DFT results

crystal & case & method & remark & theoretical mean energy of the lowest spin-majority Re d level within the gap, measured from the valence-band maximum [eV] & theoretical bottom of the lowest majority-spin Re d level in the gap (above the valence band edge) [eV] & theoretical top of the lowest in-gap Re d level in the majority-spin channel, above the VBM [eV] & filling of the lowest majority-spin Re d level in the gap [%] & share on Re of the lowest majority-spin Re d level in the gap [%] \\
\hline
InGaZnO4 (R3m) with Re on 11.1% of the Zn sites (1.4×10²¹ cm⁻³) & crystal with Ga and Zn in separate layers, periodic array of neutral dopants, at the undoped r2SCAN lattice, site symmetry 1, no spin-orbit coupling & HSE06 on r2SCAN geometries & not checked against measurements; another form is close in energy, and other methods may prefer it & 1.23 & 1.23 & 1.24 & 100 & 69 \\